Simulation summary

HSE06 gives the point defect Al_Nb in cation-ordered rock salt trilithium niobate (on 1 of 4 sublattice sites) a substitution energy of 5.34 eV.
HSE06 predicts that a (001) slab of scheelite rubidium perrhenate (d_slab = 16.2 Å) has a mean nearest-neighbor separation of 1.928 Å, a z_max − z_min of the slab's atomic positions of 15.14 Å and a minimum nearest-neighbour distance of 1.714 Å.